DFT results

Formula	Space group	System	Functional	Remark	Result
4H-carborundum	-	boron incorporated on the carbon sublattice next to sulfur incorporated on the carbon sublattice, lowest-energy configuration for each charge state	HSE06	its two charges lie on unlike sites or axes; not checked against measurements	(+1/0) charge transition level above the VBM at -1.5% hydrostatic volume change 2.874 eV; (+1/0) charge transition level above the VBM at +1.5% hydrostatic volume change 2.842 eV; thermodynamic transition level ε(+1/0) relative to the valence band maximum under -2% biaxial strain in the (001) plane 2.805 eV; thermodynamic transition level ε(+1/0) relative to the valence band maximum under +2% biaxial strain in the (001) plane 2.696 eV; Fermi level above EV at which the stable charge state changes between +1 and 0, for the lowest-energy defect orientation at -1% strain under uniaxial stress along [100] 2.788 eV; Fermi level above EV at which the stable charge state changes between +1 and 0, for the lowest-energy defect orientation at +1% strain under uniaxial stress along [100] 2.801 eV
α-quartz SiO2	P3221	S on O's site next to interstitial O, in its lowest form at each charge	HSE06	not checked against measurements	(0/-2) charge transition level above the VBM at -1.5% hydrostatic volume change 5.207 eV; (0/-2) charge transition level above the VBM at +1.5% hydrostatic volume change 5.144 eV; thermodynamic transition level ε(0/-2) relative to the valence band maximum under +2% biaxial strain in the (001) plane 5.059 eV; Fermi level above EV at which the stable charge state changes between 0 and -2, for the lowest-energy defect orientation at -1% strain under uniaxial stress along [100] 5.180 eV; Fermi level above EV at which the stable charge state changes between 0 and -2, for the lowest-energy defect orientation at +1% strain under uniaxial stress along [100] 5.127 eV
monoclinic hafnium dioxide	P21/c	lutetium incorporated on the hafnium sublattice next to a vacancy on the oxygen sublattice, lowest-energy configuration for each charge state	HSE06	the supercell may bias an open shell's anisotropy; its two charges lie on unlike sites or axes; not checked against measurements	(+1/0) charge transition level above the VBM at -1.5% hydrostatic volume change 3.898 eV; (+1/0) charge transition level above the VBM at +1.5% hydrostatic volume change 3.939 eV; thermodynamic transition level ε(+1/0) relative to the valence band maximum under -2% biaxial strain in the (001) plane 3.944 eV; thermodynamic transition level ε(+1/0) relative to the valence band maximum under +2% biaxial strain in the (001) plane 3.941 eV; (+1/0) charge transition level above the VBM at -1% strain under uniaxial stress along [100] 3.937 eV; (+1/0) charge transition level above the VBM at +1% strain under uniaxial stress along [100] 3.890 eV
wurtzite GaN	P63mc	S on N's site next to a vacancy of Ga, in its lowest form at each charge	HSE06	not checked against measurements	(0/-1) charge transition level above the VBM at -1.5% hydrostatic volume change 1.521 eV; (0/-1) charge transition level above the VBM at +1.5% hydrostatic volume change 1.526 eV; thermodynamic transition level ε(0/-1) relative to the valence band maximum under -2% biaxial strain in the (001) plane 1.385 eV; thermodynamic transition level ε(0/-1) relative to the valence band maximum under +2% biaxial strain in the (001) plane 1.486 eV; Fermi level above EV at which the stable charge state changes between 0 and -1, for the lowest-energy defect orientation at -1% strain under uniaxial stress along [100] 1.468 eV; Fermi level above EV at which the stable charge state changes between 0 and -1, for the lowest-energy defect orientation at +1% strain under uniaxial stress along [100] 1.506 eV